Calculations on the Re-Se pair (ReMo–SeS) in 2H-molybdenum disulfide [P63/mmc, No. 194] (2H polytype, experimental lattice constants, charge state -1) with r2SCAN (remark: such values missed their lab check, which had only other elements) yield an initial-state Mo 3d binding-energy shift from the perfect crystal (one atom 4.0 Å from the defect's centre) of -0.29 eV, an initial-state S 2p binding-energy shift from the perfect crystal (one atom 4.1 Å from the defect's centre) of -0.24 eV, an initial-state S 2p binding-energy shift from the perfect crystal (mean over 2 atoms 4.2 Å from the defect's centre) of -0.34 eV, an initial-state S 2p binding-energy shift from the perfect crystal (one atom 4.8 Å from the defect's centre) of -0.36 eV and an initial-state Mo 3d binding-energy shift from the perfect crystal (one atom 5.3 Å from the defect's centre) of -0.48 eV.